First-principles data

[r2SCAN meta-GGA] WPt7 (I4/mmm): energy of formation = -0.15 eV per atom
[optB88-vdW] Sr2Pd4As3Sb (P-4m2) (remark: doubtful: it includes the strain energy of another functional's geometry): energy of formation = -0.75 eV per atom
[DFT (PBEsol)] VCu3 (Pm-3m): energy of formation = 0.25 eV per atom
[HSE06 hybrid DFT] PdPt2Al (P4/mmm) (remark: doubtful: it includes the strain energy of another functional's geometry): energy of formation = -0.80 eV per atom
[HSE06 hybrid DFT] K2Na2PoTe (P4/nmm): energy of formation = -1.06 eV per atom
[MACE-MPA-0 (machine-learned potential)] Ru2Ga2Ge (P-3m1): energy of formation = -0.22 eV per atom
[rSCAN] Rb3AlF6 (I4/mmm) (remark: doubtful: it includes the strain energy of another functional's geometry): energy of formation = -3.32 eV per atom
[SevenNet-l3i5 (machine-learned potential)] Pt2AgCu3Al2 (R3m): energy of formation = -0.41 eV per atom